First-principles data

rubidium thallium molybdenum chloride RbTl2MoCl8 in P2/m; r2SCAN+U+rVV10; effective mass of electrons along the crystallographic c axis: 1.0 mₑ; electron effective mass along b: 2.2 mₑ; electron effective mass m* parallel to the reciprocal axis a*: 15 mₑ
thallium gold plutonium selenide TlAuPuSe3 in Cmcm; r2SCAN+rVV10 shifted to the HSE06 gap; index of refraction for a-polarized light (589 nm): 2.99; refractive index for 589 nm light polarised parallel to the b-axis: 3.12; refractive index nc at 589 nm: 2.29
Sr4MgRh3O12 in Im-3m; r²SCAN; lightness in the CIE L*a*b* color space: 63; a*: -4; CIE b*: 13; C* value in CIELAB color space: 14
C12H13B2N in P-1; r2SCAN+rVV10; volume: 9.0 A^3/atom
Y6As2P3S in C2/m; r²SCAN; elastic stiffness constant C44: 86.7 GPa; elastic stiffness constant C55: 55.7 GPa; elastic stiffness constant C66: 52.0 GPa; elastic stiffness constant C15: 15.8 GPa; elastic stiffness constant C25: -8.6 GPa; elastic stiffness constant C35: -7.1 GPa
Rb4Sm3PuS8 in R-3m; r2SCAN+rVV10; energy above hull (E_hull): 0.0 meV atom⁻¹; ρ: 4.76 g/cc; net magnetic moment excluding 4f moments: 5 μB per formula unit
BaSc2O(BO3)2 in R32; r²SCAN; elastic stiffness constant C11: 118 GPa; elastic stiffness constant C12: 54.0 GPa; elastic stiffness constant C13: 55.0 GPa; elastic stiffness constant C33: 94.6 GPa; elastic stiffness constant C44: 6.6 GPa; elastic stiffness constant C14: 2.1 GPa
zirconium tin nitride Zr5Sn3N in P6_3/mcm; r²SCAN; volume: 19.9 A^3/atom
C16H12N2NiO5 in P-1; r2SCAN+rVV10; electron effective mass at 20° from the b axis: 2.8 mₑ; electron m* at 21° relative to the a axis: 6.1 mₑ
Nb3GeC in Cmcm; r²SCAN; g(EF): 0.45 per eV per atom
CuMn3I8 in C2/m; r2SCAN+U+rVV10; magnetic moment: 1.17 Bohr magnetons per atom
silver plutonium fluoride Ag3PuF8 in C2/m; r2SCAN+U; per-atom electron population of the occupied Ag(4d) states: 9.7; centroid of the occupied Ag 4d PDOS (EF = 0): -1.23 eV; per-atom electron population of the occupied Pu(6d) states: 1.1; centroid of the occupied Pu 6d PDOS (EF = 0): -4.87 eV; per-atom electron population of the occupied Pu(5f) states: 4.6; centroid of the occupied Pu 5f PDOS (EF = 0): -2.01 eV
calcium lanthanum nickel silicide CaLaNi4Si2 in P-6m2; r²SCAN; ħω_p (intraband, unscreened): 5.21 eV; smallest eigenvalue of the unscreened plasma frequency tensor: 1.96 eV; lowest plasmon energy: 13.63 eV; localized surface plasmon resonance quality factor −ε1/ε2 at 633 nm: 0.21; solar absorptance of an opaque sample: 40 %; visible light transmittance of a 10 nm film: 36 %
potassium copper magnesium bromide K2CuMgBr5 in Cmc2_1; r2SCAN+rVV10; electron effective mass along the a axis: 0.29 mₑ; effective mass of electrons along the crystallographic c axis: 0.35 mₑ; electron effective mass along b: 0.38 mₑ
nickel tin selenide NiSnSe4 in Imma; r²SCAN; dNN(Ni–Se): 2.42 Å; dNN(Sn–Se): 2.68 Å
lanthanum nickel hafnium sulfide La2NiHfS5 in Cmc2_1; r²SCAN; volume: 20.6 A^3/atom
intermetallic HfZr4Zn3 in P4/mmm; r²SCAN; volume: 19.6 A^3/atom
neptunium beryllium silicide NpBe2Si2 in P4/nmm; r²SCAN; density of states at the Fermi level with spin-orbit coupling: 0.33 per eV per atom
intermetallic ScNbCoRu in F-43m; r2SCAN + SOC; μ_orb of Sc (spins ∥ a): -0.005 Bohr magnetons; μ_orb of Co (spins ∥ a): 0.047 Bohr magnetons
Ba3Bi2Sb4 in C2/m; r2SCAN+rVV10; average interband dielectric loss factor ε″ over the 800–2500 nm band: 28
Mg2Ni2Sn in Immm; r²SCAN; real part of the dielectric function at 633 nm: -1.3; imaginary relative permittivity (2nk) at 633 nm: 14
intermetallic BaNiRhSn2 in I-4m2; r²SCAN; volume-normalized absorption cross section of a small nanosphere in water (400–700 nm): 24 μm²/μm³; volume-normalized absorption cross section of a small nanosphere in water (700–1350 nm): 10 μm²/μm³
Cs3AlGe2O7 in C2/c; r²SCAN; r²SCAN bandgap excluding SOC: 4.29 eV
intermetallic FeCo6 in R-3m; r²SCAN; average Bader volume of Fe: 10.7 Å3; average Bader volume of Co: 11.2 Å3